Computed values

Formula & Space group & Case & Method & Remark & Result \\
\hline
titanium disilicide (TiSi$_{2}$) & Cmcm, no. 63 & off-center H on Si's site, Si site, Wyckoff 4c, nearest neighbor Si, d$_{NN}$ = 2.38 Å & r²SCAN & not checked against measurements & defect formation energy relative to the lowest-energy H site at the Ti-rich limit where a native defect becomes spontaneous 0.00 eV; defect formation energy relative to the lowest-energy H site at the Si-rich limit where a native defect becomes spontaneous 0.58 eV; defect formation energy relative to the lowest-energy H site, with chemical potentials halfway between their extremes 0.00 eV \\
solid TiO$_{2}$ & I41/amd & etch reaction TiO2(s) + 4 Hhfac(g) → Ti(hfac)4(g) + 2 H2O(g) & HSE06-D3(BJ)//r²SCAN+rVV10 & only r2SCAN+rVV10 has a lab check's verdict & ΔE$_{overall}$ per atom removed 0.63 eV \\
tantalum carbide (TaC) & Fm$\bar{3}$m, no. 225 & under uniaxial tension along [100], all other stress components relaxed & r²SCAN & not checked against measurements; approximate; only a few wavevectors were tested & σ$_{true}$ at first loss of stability (by phonon softening) 26.8 GPa; engineering strain at which the crystal first becomes unstable in tension 5.0 % \\
vitreous MgSiO$_{3}$ & - & reaction Mg-O + H2O → Mg-OH + H-O of one molecule with one Mg-O bond, at one 3.04 Å bond picked as typical, with the attacked Mg bonded to 5 O, and the leaving O to 2 Si at angles of 77° and 149° to the bond, in the product & r²SCAN+rVV10 & a learned potential made the glass; other bonds change too; the attacked bond doesn't fully break & Mg···O separation of the attacked centre and the leaving atom 2.95 Å; r(Mg_attacked–O_molecule) 1.97 Å; separation between the incoming molecule's O and the transferred H 3.20 Å; distance d(O–H) between the leaving and transferred atoms 1.00 Å \\